First-principles data

InGa₂Te₃ in C2/m by derived from AMSET without the carriers' screening of phonons (r2SCAN's bands fitted to HSE06's, with spin-orbit coupling), and from the phonons' Boltzmann equation (r2SCAN+rVV10) → n-type zT_max at 900 K with κ_lat extrapolated from 300 K 0.8116
Sc2BiAs in R-3m by r2SCAN+rVV10 → net magnetization 0.00 μB/atom